DFT results

According to r²SCAN on HSE06 geometries, a complex of Li substituting for Zn and a vacant O site in ZnO (charge 0, spin 1/2, about Cs symmetry, nucleus: Zn with 3 O at 1.93 to 1.94 Å, 3.27 Å from the atom with the most spin) (remark: this charge is never the stable one) has an eQV_zz/h (⁶⁷Zn) of 41.6 MHz and a Voronoi atomic spin population ρ of 0.165 electrons.